Computed values

## the aqueous cleavage of the Si-O bond of Si(OSiH3)2F-OSiH3 (a cluster model of SiO2) by H2SO4, 3 further explicit waters, etchant at 1 mol/L, its parts already together, associative path
LC-ωPBE-D3(BJ)/SMD//B3LYP-D4 results
remark: this method missed its lab check
complexation free energy at 25 °C (reactant complex minus separated reactants): 32.7 kJ/mol
Gibbs free energy of the first transition state (Si-O bond formation) relative to the separated reactants at 25 °C: 67.5 kJ/mol
ΔG of the first intermediate (adduct) vs. separated reactants at 25 °C: 60.7 kJ/mol
free energy of intermediate 2 (an adduct) with respect to the isolated reactants at 25 °C: 74.5 kJ/mol
ΔG of the product complex vs. separated reactants (25 °C): 44.1 kJ/mol

## Si–C bond cleavage in the SiC or SiCO cluster model Si(OH)3-CH2SiH3 by F⁻ in aqueous solution, 6 further explicit waters, etchant at 1 mol/L, associative path
PBE0-D3(BJ)/SMD//B3LYP-D4 results
remark: this method missed its lab check
complexation free energy at 25 °C (reactant complex minus separated reactants): -5.2 kJ/mol
Gibbs free energy of the first transition state (Si-F bond formation) relative to the separated reactants at 25 °C: 49.9 kJ/mol
Gibbs free energy change for forming the intermediate adduct from the separated reactants at 25 °C: 37.8 kJ/mol
ΔG(isolated reactants → transition state 2) for Si–C cleavage accompanied by H transfer at 25 °C: 128.2 kJ/mol
ΔG of the product complex vs. separated reactants (25 °C): -64.4 kJ/mol

## aqueous cleavage of the Si-O bond of Si(OH)F2-OH by OH⁻, 3 further explicit waters, etchant at 1 mol/L, associative path
ωB97M-V/SMD//B3LYP-D4 results
remark: this method missed its lab check
complexation free energy at 25 °C (reactant complex minus separated reactants): -36.2 kJ/mol
Gibbs free energy of the first transition state (Si-O bond formation and H transfer) relative to the separated reactants at 25 °C: 19.0 kJ/mol
Gibbs free energy change for forming the intermediate adduct from the separated reactants at 25 °C: -56.5 kJ/mol
ΔG_TS2 (Si-O breaking + 2 H transfers, T = 25 °C, relative to the free reactants): 17.2 kJ/mol
ΔG of the product complex vs. separated reactants (25 °C): -56.6 kJ/mol

## the aqueous cleavage of the Si-Si bond of Si(SiH3)(OH)2-SiH3 (a cluster model of silicon) by NH3, 3 further explicit waters, etchant at 1 mol/L, associative path
r2SCAN-D4/SMD//B3LYP-D4 results
remark: this method missed its lab check
complexation free energy at 25 °C (reactant complex minus separated reactants): 0.6 kJ/mol
Gibbs free energy of the first transition state (Si-N bond formation) relative to the separated reactants at 25 °C: 50.4 kJ/mol
ΔG of the first intermediate (adduct) vs. separated reactants at 25 °C: 46.9 kJ/mol
ΔG(separated reactants → TS2) for Si–Si bond cleavage at 25 °C: 89.6 kJ/mol
free energy of intermediate 2, with the bond cleaved and a new group on the centre, relative to the isolated reactants at 25 °C: 78.6 kJ/mol
free energy of the H-transfer transition state TS3 relative to the isolated reactants at 25 °C: 74.8 kJ/mol

## the aqueous cleavage of the In-O bond of In(OH)F(H2O)-OIn(OH)2(H2O) (a cluster model of In2O3) by acid hydrolysis with H3O⁺, 3 further explicit waters, etchant at 1 mol/L, hydrolysis
PBE0-D3(BJ)/SMD//B3LYP-D4 results
remark: this method missed its lab check; includes the metal's uptake of water; the metal may hold too few waters; forms with a further bridge, which can be much lower, were left out
complexation free energy at 25 °C (reactant complex minus separated reactants): -71.1 kJ/mol
free energy barrier to In–O bond breaking measured from the isolated reactants at 25 °C: -23.0 kJ/mol
ΔG of the product complex vs. separated reactants (25 °C): -45.3 kJ/mol

## the aqueous cleavage of the Si-N bond of SiF-NH at a corner of the cage Si4(NH)6, whose other corners bear H (a cluster model of silicon nitride) by HF, 3 further explicit waters, etchant at 1 mol/L, associative path
ωB97M-V/C-PCM//B3LYP-D4 results
remark: this method missed its lab check
complexation free energy at 25 °C (reactant complex minus separated reactants): 22.0 kJ/mol
Gibbs free energy of the first transition state (Si-F bond formation) relative to the separated reactants at 25 °C: 41.0 kJ/mol
ΔG of the first intermediate (adduct) vs. separated reactants at 25 °C: -32.2 kJ/mol
free energy of intermediate 2 (an adduct) with respect to the isolated reactants at 25 °C: -31.7 kJ/mol
ΔG of the product complex vs. separated reactants (25 °C): -112.9 kJ/mol

## aqueous-phase scission of the germanium–oxygen bond in Ge(OH)F2-OGe(OH)3 (a molecular model for GeO2) by the OH⁻ ion, 3 further explicit waters, etchant at 1 mol/L, associative path
LC-ωPBE-D3(BJ)/SMD//B3LYP-D4 results
remark: this method missed its lab check
complexation free energy at 25 °C (reactant complex minus separated reactants): -33.4 kJ/mol
ΔG of the first intermediate (adduct) vs. separated reactants at 25 °C: -8.1 kJ/mol
free energy of intermediate 2 (an adduct) with respect to the isolated reactants at 25 °C: -25.2 kJ/mol
ΔG(separated reactants → adduct IM3) at 25 °C: -98.2 kJ/mol
relative Gibbs energy of TS4 (Ge-O bond forming, 25 °C, separated reactants = 0): -57.5 kJ/mol
ΔG for forming the fourth intermediate, an adduct, from the isolated reactants at 25 °C: -69.8 kJ/mol

## aqueous-phase oxidation of Ge(OH)3-SnH3 (a model cluster for GeSn) with H2O2 at the Ge-Sn bond, 3 further explicit waters, etchant at 1 mol/L, multistep oxidation
LC-ωPBE-D3(BJ)/SMD//B3LYP-D4 results
remark: this method missed its lab check
complexation free energy at 25 °C (reactant complex minus separated reactants): 24.0 kJ/mol
relative Gibbs free energy of TS1 (Ge-O bond forming and 3 H transfers, 25 °C, separated reactants set to zero): 94.6 kJ/mol
Gibbs free energy change for forming the intermediate adduct from the separated reactants at 25 °C: 51.9 kJ/mol
Gibbs energy of the second transition state relative to the separated reactants (Sn-O forms, Ge-Sn breaks, O-O breaks and 2 H transfers, 25 °C): 153.0 kJ/mol
ΔG of the product complex vs. separated reactants (25 °C): -341.3 kJ/mol

## the aqueous cleavage of the Si-O bond of SiH-O at a corner of the cage Si4O6, whose other corners bear H (a cluster model of hydrogen silsesquioxane) by H3PO4, 3 further explicit waters, etchant at 1 mol/L, associative path
PBE0-D3(BJ)/SMD//B3LYP-D4 results
remark: this method missed its lab check
complexation free energy at 25 °C (reactant complex minus separated reactants): 29.7 kJ/mol
Gibbs free energy change for forming the intermediate adduct from the separated reactants at 25 °C: 35.3 kJ/mol
ΔG_TS2 (Si-O breaking + 2 H transfers, T = 25 °C, relative to the free reactants): 37.9 kJ/mol
ΔG of the product complex vs. separated reactants (25 °C): -61.5 kJ/mol

## the aqueous cleavage of the Si-C bond of Si(OSiH3)3-CH3 (a cluster model of a low-k organosilicate) by HF with H3O⁺, 3 further explicit waters, etchant at 1 mol/L, its parts already together, associative path
PBE0-D3(BJ)/SMD//B3LYP-D4 results
remark: this method missed its lab check
complexation free energy at 25 °C (reactant complex minus separated reactants): 31.3 kJ/mol
Gibbs free energy of the first transition state (Si-F bond formation and H transfer) relative to the separated reactants at 25 °C: 99.6 kJ/mol
Gibbs free energy change for forming the intermediate adduct from the separated reactants at 25 °C: 86.8 kJ/mol
ΔG(isolated reactants → transition state 2) for Si–C cleavage accompanied by H transfer at 25 °C: 176.6 kJ/mol
ΔG of the product complex vs. separated reactants (25 °C): -63.2 kJ/mol

## the aqueous cleavage of the Si-H bond of Si(OSiH3)3-H (a cluster model of silicon's native oxide) by water (helped by H3PO4), 3 further explicit waters, etchant at 1 mol/L, associative path
ωB97M-V/SMD//B3LYP-D4 results
remark: this method missed its lab check
complexation free energy at 25 °C (reactant complex minus separated reactants): 36.3 kJ/mol
Gibbs free energy change for forming the intermediate adduct from the separated reactants at 25 °C: 79.0 kJ/mol
G(TS2) − G(separated reactants) for Si–H cleavage with 2 H transfers at 25 °C: 113.7 kJ/mol
ΔG of the product complex vs. separated reactants (25 °C): -55.4 kJ/mol

## aqueous Si–N cleavage of the Si(NH2)3-NHSiH3 cluster model of SiN_x with water as the reactant and H3PO4 as the promoter, 3 further explicit waters, etchant at 1 mol/L, associative path
r2SCAN-D4/SMD//B3LYP-D4 results
remark: this method missed its lab check
complexation free energy at 25 °C (reactant complex minus separated reactants): -15.9 kJ/mol
Gibbs free energy of the first transition state (Si-O bond formation) relative to the separated reactants at 25 °C: 1.7 kJ/mol
ΔG of the first intermediate (adduct) vs. separated reactants at 25 °C: -21.4 kJ/mol
free energy of intermediate 2 (an adduct) with respect to the isolated reactants at 25 °C: -13.6 kJ/mol
ΔG(separated reactants → adduct IM3) at 25 °C: -75.0 kJ/mol
ΔG for forming the fourth intermediate, an adduct, from the isolated reactants at 25 °C: -52.6 kJ/mol

## aqueous cleavage of the Si-O bond of Si(OH)3-OCH3 (a cluster model of deposited SiO2) by water, 3 further explicit waters, in pure water, associative path
LC-ωPBE-D3(BJ)/SMD//B3LYP-D4 results
remark: this method missed its lab check
complexation free energy at 25 °C (reactant complex minus separated reactants): 9.6 kJ/mol
Gibbs free energy of the first transition state (Si-O bond formation) relative to the separated reactants at 25 °C: 60.1 kJ/mol
ΔG of the first intermediate (adduct) vs. separated reactants at 25 °C: 58.5 kJ/mol
Gibbs free energy of TS2 (3 H transfers) relative to the separated reactants at 25 °C: 87.2 kJ/mol
free energy of intermediate 2 (an adduct) with respect to the isolated reactants at 25 °C: 55.0 kJ/mol
free energy of the third transition state (Si-O bond breaking) with respect to the isolated reactants at 25 °C: 61.0 kJ/mol

## cleavage of the Si-O bond in the HSQ model cluster SiH2(OH)-OSiH3 by aqueous F⁻, 3 further explicit waters, etchant at 1 mol/L, associative path
ωB97M-V/SMD//B3LYP-D4 results
remark: this method missed its lab check
complexation free energy at 25 °C (reactant complex minus separated reactants): 24.7 kJ/mol
Gibbs free energy of the first transition state (Si-F bond formation) relative to the separated reactants at 25 °C: 44.4 kJ/mol
Gibbs free energy change for forming the intermediate adduct from the separated reactants at 25 °C: 21.6 kJ/mol
ΔG of the product complex vs. separated reactants (25 °C): 37.6 kJ/mol

## aqueous oxidation of the Si-Si bond of Si(OSiH3)(SiH3)2-SiH3 (a cluster model of silicon under its native oxide) by H2O2, 3 further explicit waters, etchant at 1 mol/L, multistep oxidation
ωB97M-V/SMD//B3LYP-D4 results
remark: this method missed its lab check
complexation free energy at 25 °C (reactant complex minus separated reactants): 30.3 kJ/mol
Gibbs free energy change for forming the intermediate adduct from the separated reactants at 25 °C: 84.0 kJ/mol
ΔG‡ of TS2 for Si–O formation with Si–Si cleavage, O–O cleavage and H transfer at 25 °C, measured from the separated reactants: 109.9 kJ/mol
ΔG of the product complex vs. separated reactants (25 °C): -489.6 kJ/mol

## aqueous Si-Si cleavage reaction between HF and the Si(SiH3)2(OH)-SiH3 cluster model of silicon, 3 further explicit waters, etchant at 1 mol/L, associative path
ωB97M-V/C-PCM//B3LYP-D4 results
remark: this method missed its lab check
complexation free energy at 25 °C (reactant complex minus separated reactants): 20.5 kJ/mol
relative Gibbs free energy of TS1 (Si-F bond forming and 2 H transfers, 25 °C, separated reactants set to zero): 76.6 kJ/mol
Gibbs free energy change for forming the intermediate adduct from the separated reactants at 25 °C: 74.7 kJ/mol
Gibbs free energy change from the separate reactants to transition state 2 (Si–Si bond rupture with 2 H transfers) at 25 °C: 105.5 kJ/mol
ΔG of the product complex vs. separated reactants (25 °C): -84.0 kJ/mol

## aqueous oxidation of the Ge-Si bond of GeH-Si at a corner of a ten-atom cage cut from silicon and capped with H, as on a (111) face, with Si elsewhere (a cluster model of SiGe) by peracetic acid, 3 further explicit waters, etchant at 1 mol/L, multistep oxidation
r2SCAN-D4/SMD//B3LYP-D4 results
remark: this method missed its lab check
complexation free energy at 25 °C (reactant complex minus separated reactants): 25.0 kJ/mol
relative Gibbs free energy of TS1 (Si-O bond forming and 2 H transfers, 25 °C, separated reactants set to zero): 83.1 kJ/mol
Gibbs free energy of the intermediate (bond intact) relative to the separated reactants at 25 °C: 78.9 kJ/mol
Gibbs energy of the second transition state relative to the separated reactants (Ge-O forms, Ge-Si breaks, O-O breaks and 2 H transfers, 25 °C): 69.8 kJ/mol
ΔG of the product complex vs. separated reactants (25 °C): -365.7 kJ/mol

## HF-induced In–O bond scission in In(OH)2(H2O)-OSi(OH)3 (a cluster representing indium silicate) in water, 3 further explicit waters, etchant at 1 mol/L, a path on which the metal first binds the new group
LC-ωPBE-D3(BJ)/SMD//B3LYP-D4 results
remark: this method missed its lab check; includes the metal's uptake of water; the metal may hold too few waters; forms with a further bridge, which can be much lower, were left out
complexation free energy at 25 °C (reactant complex minus separated reactants): -37.8 kJ/mol
Gibbs free energy of the first transition state (In-F bond formation) relative to the separated reactants at 25 °C: -15.8 kJ/mol
Gibbs free energy of the first intermediate (bond intact, new non-water ligand on the metal) relative to the separated reactants at 25 °C: -47.9 kJ/mol
Gibbs free energy of TS2 (2 H transfers) relative to the separated reactants at 25 °C: -23.6 kJ/mol
free energy of intermediate 2, with the bond unbroken and a new non-aqua ligand on the metal centre, relative to the isolated reactants at 25 °C: -30.5 kJ/mol
free energy of the third transition state (In-O bond breaking) with respect to the isolated reactants at 25 °C: -13.8 kJ/mol

## aqueous cleavage of the Al-O bond of Al(OH)2(H2O)-OAl(OH)2(H2O) (a cluster model of Al2O3) by oxalic acid, 3 further explicit waters, etchant at 1 mol/L, a path on which the metal first binds the new group
ωB97M-V/SMD//B3LYP-D4 results
remark: this method missed its lab check; includes the metal's uptake of water; the metal may hold too few waters; forms with a further bridge, which can be much lower, were left out
complexation free energy at 25 °C (reactant complex minus separated reactants): -5.4 kJ/mol
relative Gibbs free energy of TS1 (Al-O bond forming and 2 H transfers, 25 °C, separated reactants set to zero): 13.3 kJ/mol
Gibbs free energy of the first intermediate (bond intact, new non-water ligand on the metal) relative to the separated reactants at 25 °C: -39.1 kJ/mol
free energy of intermediate 2, with the bond unbroken and a new non-aqua ligand on the metal centre, relative to the isolated reactants at 25 °C: -107.0 kJ/mol
free energy of the third transition state (Al-O bond breaking) with respect to the isolated reactants at 25 °C: -28.3 kJ/mol
ΔG of the product complex vs. separated reactants (25 °C): -62.3 kJ/mol

## aqueous oxidation of the Si-H bond of SiH-H on an edge of a ten-atom cage cut from silicon and capped with H, as on a (100) face (a cluster model of silicon) by H2O2, 3 further explicit waters, etchant at 1 mol/L, multistep oxidation
PBE0-D3(BJ)/SMD//B3LYP-D4 results
remark: this method missed its lab check
complexation free energy at 25 °C (reactant complex minus separated reactants): 28.5 kJ/mol
Gibbs free energy change for forming the intermediate adduct from the separated reactants at 25 °C: 96.3 kJ/mol
ΔG(TS2) vs. separated reactants (H–O forming, Si–H and O–O breaking, 25 °C): 123.1 kJ/mol
ΔG of the product complex vs. separated reactants (25 °C): -389.2 kJ/mol

## Si-N bond breaking by acid hydrolysis (H3O⁺ in water, Si3N4 cluster model Si(NH2)3-NHSiH3), 3 further explicit waters, etchant at 1 mol/L, associative path
LC-ωPBE-D3(BJ)/SMD//B3LYP-D4 results
remark: this method missed its lab check
complexation free energy at 25 °C (reactant complex minus separated reactants): -26.4 kJ/mol
Gibbs free energy of the first transition state (Si-O bond formation) relative to the separated reactants at 25 °C: -4.1 kJ/mol
ΔG of the first intermediate (adduct) vs. separated reactants at 25 °C: -24.5 kJ/mol
Gibbs free energy of TS2 (3 H transfers) relative to the separated reactants at 25 °C: -5.2 kJ/mol
free energy of intermediate 2 (an adduct) with respect to the isolated reactants at 25 °C: -77.4 kJ/mol
Gibbs energy of the third activated complex (Si-O bond forming) minus the summed Gibbs energies of the individual reactants at 25 °C: -22.8 kJ/mol

## Ga-P bond breaking by acid hydrolysis (H3O⁺, aqueous) in the Ga(OH)2(H2O)-PH2 cluster model of GaP, 1 further explicit water, etchant at 1 mol/L, hydrolysis
r2SCAN-D4/SMD//B3LYP-D4 results
remark: this method missed its lab check; includes the metal's uptake of water; the metal may hold too few waters; with so few waters the separated reactants lie too high, so the etchant seems too reactive
complexation free energy at 25 °C (reactant complex minus separated reactants): -23.4 kJ/mol
G_rel of the first TS (H transfer) at 25 °C, referenced to the free reactants: 28.4 kJ/mol
free energy of the intermediate with respect to the isolated reactants at 25 °C (bond unbroken, no new group on the metal center except water): -11.4 kJ/mol
ΔG of the product complex vs. separated reactants (25 °C): -5.9 kJ/mol

## aqueous cleavage of the Si-N bond of Si(OH)2-NH in the ring Si(OH)2NH(SiH2NH)2 (a cluster model of silicon nitride) by water, 3 further explicit waters, in pure water, direct path with no adduct
ωB97M-V/SMD//B3LYP-D4 results
remark: this method missed its lab check
complexation free energy at 25 °C (reactant complex minus separated reactants): 13.2 kJ/mol
G_rel of the TS (Si–O formation + Si–N scission + 3 H transfers, 25 °C, zero at isolated reactants): 93.6 kJ/mol
ΔG of the product complex vs. separated reactants (25 °C): -23.1 kJ/mol

## the aqueous cleavage of the Ge-Sn bond of GeF3-SnH3 (a cluster model of GeSn) by HF, 3 further explicit waters, etchant at 1 mol/L, associative path
PBE0-D3(BJ)/SMD//B3LYP-D4 results
remark: this method missed its lab check
complexation free energy at 25 °C (reactant complex minus separated reactants): 32.0 kJ/mol
ΔG of the first intermediate (adduct) vs. separated reactants at 25 °C: 33.5 kJ/mol
free energy of the Ge–F bond-forming/H-transfer transition state TS2 at 25 °C relative to the reactants at infinite separation: 81.0 kJ/mol
free energy of intermediate 2 (an adduct) with respect to the isolated reactants at 25 °C: 61.0 kJ/mol
free energy of the third transition state (Ge-Sn bond breaking) with respect to the isolated reactants at 25 °C: 182.9 kJ/mol
ΔG(isolated reactants → IM3) at 25 °C (bond broken and new group on the center in IM3): 167.3 kJ/mol

## the aqueous cleavage of the Si-N bond of SiF3-N(SiH3)2 (a cluster model of silicon nitride) by HF2⁻ with NH4⁺, 3 further explicit waters, etchant at 1 mol/L, its parts already together, associative path
ωB97M-V/SMD//B3LYP-D4 results
remark: this method missed its lab check
complexation free energy at 25 °C (reactant complex minus separated reactants): 28.6 kJ/mol
ΔG of the first intermediate (adduct) vs. separated reactants at 25 °C: -22.0 kJ/mol
free energy of the Si–F bond-forming/H-transfer transition state TS2 at 25 °C relative to the reactants at infinite separation: 5.5 kJ/mol
free energy of intermediate 2 (an adduct) with respect to the isolated reactants at 25 °C: -8.2 kJ/mol
TS3 Gibbs energy vs. free reactants (2 H transfers, 25 °C): -3.6 kJ/mol
ΔG(separated reactants → adduct IM3) at 25 °C: -63.0 kJ/mol

## the aqueous cleavage of the Si-N bond of SiF3-NHSiH3 (a cluster model of silicon nitride) by OH⁻, 3 further explicit waters, etchant at 1 mol/L, associative path
ωB97M-V/C-PCM//B3LYP-D4 results
remark: this method missed its lab check
complexation free energy at 25 °C (reactant complex minus separated reactants): 3.9 kJ/mol
Gibbs free energy of the first transition state (Si-O bond formation and H transfer) relative to the separated reactants at 25 °C: 27.2 kJ/mol
ΔG of the first intermediate (adduct) vs. separated reactants at 25 °C: -78.0 kJ/mol
ΔG(separated reactants → TS2) at 25 °C (H transfer): -16.8 kJ/mol
free energy of intermediate 2 (an adduct) with respect to the isolated reactants at 25 °C: -23.7 kJ/mol
ΔG(separated reactants → adduct IM3) at 25 °C: -40.3 kJ/mol

## the aqueous oxidation of the Ge-Si bond of Ge(OSiH3)2(SiH3)-SiH3 (a cluster model of SiGe under its native oxide) by H2O2, 3 further explicit waters, etchant at 1 mol/L, multistep oxidation
LC-ωPBE-D3(BJ)/SMD//B3LYP-D4 results
remark: this method missed its lab check
complexation free energy at 25 °C (reactant complex minus separated reactants): 22.7 kJ/mol
Gibbs energy of the first transition state relative to the separated reactants (Si-O forms, Ge-Si breaks and H transfer, 25 °C): 108.9 kJ/mol
Gibbs energy of the reaction intermediate referenced to the infinitely separated reactants (after bond scission, with no group in its place, 25 °C): 84.5 kJ/mol
Gibbs energy of the second transition state relative to the separated reactants (Ge-O forms, O-O breaks and 2 H transfers, 25 °C): 114.1 kJ/mol
ΔG of the product complex vs. separated reactants (25 °C): -422.6 kJ/mol

## Ge–O bond cleavage in Ge(OH)2F-OSiH3, a cluster model of oxidized SiGe, via acidic hydrolysis with H3O⁺ in aqueous solution, 3 further explicit waters, etchant at 1 mol/L, associative path
ωB97M-V/SMD//B3LYP-D4 results
remark: this method missed its lab check; probably too high, as the hydronium must stay beside the bond
complexation free energy at 25 °C (reactant complex minus separated reactants): 32.2 kJ/mol
Gibbs free energy of the first transition state (Ge-O bond formation) relative to the separated reactants at 25 °C: 45.2 kJ/mol
ΔG of the first intermediate (adduct) vs. separated reactants at 25 °C: 31.9 kJ/mol
Gibbs free energy of TS2 (2 H transfers) relative to the separated reactants at 25 °C: 50.2 kJ/mol
free energy of intermediate 2 (an adduct) with respect to the isolated reactants at 25 °C: 46.3 kJ/mol
free energy of the third transition state (Ge-O bond breaking) with respect to the isolated reactants at 25 °C: 52.5 kJ/mol

## the aqueous oxidation of the Ge-Ge bond of Ge(GeH3)2F-GeH3 (a cluster model of germanium) by peracetic acid, 3 further explicit waters, etchant at 1 mol/L, one-step oxidation
r2SCAN-D4/SMD//B3LYP-D4 results
remark: this method missed its lab check
complexation free energy at 25 °C (reactant complex minus separated reactants): 20.7 kJ/mol
Gibbs energy of the transition state relative to the separated reactants (3 Ge-O bonds form, Ge-Ge breaks, O-O breaks and H transfer, 25 °C): 77.5 kJ/mol
ΔG of the product complex vs. separated reactants (25 °C): -344.8 kJ/mol

## Si–O bond cleavage in Si(OSiH3)(OH)2-OSiH3 (a cluster model of SiO2) by HF in aqueous solution, no further explicit waters, etchant at 1 mol/L, associative path
ωB97M-V/SMD//B3LYP-D4 results
remark: this method missed its lab check
complexation free energy at 25 °C (reactant complex minus separated reactants): 10.4 kJ/mol
Gibbs free energy of the first transition state (Si-F bond formation and H transfer) relative to the separated reactants at 25 °C: 98.6 kJ/mol
Gibbs free energy change for forming the intermediate adduct from the separated reactants at 25 °C: 8.7 kJ/mol
free-energy change from the separated reactants to the second transition state (Si–O bond scission accompanied by hydrogen transfer) at 25 °C: 97.1 kJ/mol
ΔG of the product complex vs. separated reactants (25 °C): -3.3 kJ/mol

## aqueous Si–N cleavage of the Si(NHSiH3)2(OH)-NHSiH3 cluster model of SiN_x with water as the reactant and NH3 as the promoter, 3 further explicit waters, etchant at 1 mol/L, associative path
PBE0-D3(BJ)/SMD//B3LYP-D4 results
remark: this method missed its lab check
complexation free energy at 25 °C (reactant complex minus separated reactants): 12.8 kJ/mol
Gibbs free energy of the first transition state (Si-O bond formation) relative to the separated reactants at 25 °C: 63.1 kJ/mol
ΔG of the first intermediate (adduct) vs. separated reactants at 25 °C: 60.1 kJ/mol
ΔG(separated reactants → TS2) at 25 °C (H transfer): 62.4 kJ/mol
free energy of intermediate 2 (an adduct) with respect to the isolated reactants at 25 °C: 60.2 kJ/mol
free energy of the H-transfer transition state TS3 relative to the isolated reactants at 25 °C: 66.2 kJ/mol

## aqueous-phase scission of the germanium–silicon bond in Ge(GeH3)2(OH)-SiH3 (a molecular model for SiGe) by the OH⁻ ion, 3 further explicit waters, etchant at 1 mol/L, associative path
LC-ωPBE-D3(BJ)/SMD//B3LYP-D4 results
remark: this method missed its lab check
complexation free energy at 25 °C (reactant complex minus separated reactants): 14.9 kJ/mol
Gibbs free energy of the first transition state (Ge-O bond formation and H transfer) relative to the separated reactants at 25 °C: 35.6 kJ/mol
ΔG of the first intermediate (adduct) vs. separated reactants at 25 °C: 36.5 kJ/mol
free energy of the second transition state (Ge–Si bond breaking) relative to the isolated reactants at 25 °C: 97.1 kJ/mol
free energy of intermediate 2, with the bond cleaved and a new group on the centre, relative to the isolated reactants at 25 °C: 92.7 kJ/mol
free energy of the H-transfer transition state TS3 relative to the isolated reactants at 25 °C: 99.2 kJ/mol